HfMo₂S₆, two-dimensional structure by PBEsol => DOS within ~0.4 eV of EF 0.448 states/eV per atom, frequency of the highest optical mode at Γ in the computed cell 400.3 cm⁻¹
Pt₃Ni₅Si₈ (Cm), neutral vacant silicon site (Va_{Si}) (site 2 of 6), 32-atom cell by PBE => mean outward NN displacement Δr around the defect 0.010 angstrom, largest displacement of a host atom 0.110 angstrom
C54 TiSi₂ (Fddd), (001) facet, 10.6 Å film by PBEsol => WF 3.75 eV [experiment: TiSi2 (Fddd): work function = 3.95 eV]
AlN, two-dimensional structure by PBE => IP 5.32 eV
ordered Hf₀.₅Zr₀.₅S₂ (C2/m), two-dimensional structure, 2 layers by PBE+D3(BJ) => nearest-neighbor distance averaged over all atoms 2.541 angstrom, separation of the outermost nuclei along the surface normal 8.688 angstrom, average interlayer spacing 5.767 angstrom
ordered HgS₀.₂Se₀.₈ (R3m), (11-20) facet, 4.3 Å film by r2SCAN => electron affinity 4.13 eV
D019 Fe₃Ga by PW91 => theoretical bandgap 0.00 eV
rhombohedral GeSe, neutral vacant selenium site (Va_{Se}), 32-atom cell, Ge-rich by PBE (remark: doubtful: it includes the strain energy of another functional's geometry) => formation enthalpy 1.35 eV